Calculated properties

formula	space group	case	method	remark	surface energy [J/m2]	lab value
Pt4Pd5Zn4(110) surface	#87	6.8 Å thick film	PET-OMat-S (machine-learned potential)	-	1.55	-
NbCoGe	Pnma	(001) surface, 7.1 Å film	vdW-DF3-opt2	doubtful: it includes the strain energy of another functional's geometry	2.91	-
Pt(110) surface	#139	16.6 Å thick film	PBEsol	-	1.74	Pt (Fm-3m): mean surface energy = 2.28 J/m² (polycrystal)
Au2SnBi(100) surface	#59	4.4 Å thick film	HISS+SOC	doubtful: it includes the strain energy of another functional's geometry	0.56	-
LiTaIrAl	F-43m	(110) surface, 15.1 Å film	vdW-DF-C09	doubtful: it includes the strain energy of another functional's geometry	2.75	-
EuRu2As2(101) surface	#139	7.7 Å thick film	PET-OMat-S (machine-learned potential)	-	1.52	-
USn3	Pm-3m	(111) surface, 7.9 Å film	PBEsol	not the ground state; doubtful	0.79	-
PtPdIn	C2/m	(010) surface, 6.2 Å film	r2SCAN	-	1.42	-
MgNbRuAl(110) surface	#216	13.3 Å thick film	WC	doubtful: it includes the strain energy of another functional's geometry	2.08	-
rock-salt ZnO	Fm-3m	(110) surface, 7.6 Å film	rigid-ion Morse (force field)	-	1.95	-
MgNi(10-10) surface	#194	12.9 Å thick film	PBEsol	-	1.58	-
Ca3AgIn2(110) surface	#123	5.2 Å thick film	r²SCAN+SOC	doubtful: it includes the strain energy of another functional's geometry	0.64	-
LaGa3Al	I4mm	(100) surface, 11.2 Å film	PET-OMAD-S (machine-learned potential)	-	0.53	-
Mg2BN2Br(001) surface	#15	12.2 Å thick film	HSE12s	doubtful: it includes the strain energy of another functional's geometry	0.52	-
AlSn4(001) surface	#68	6.6 Å thick film	HSE06	doubtful: it includes the strain energy of another functional's geometry	0.46	-
Ti6RhCu(100) surface	#139	4.3 Å thick film	LDA	doubtful: it includes the strain energy of another functional's geometry	2.19	-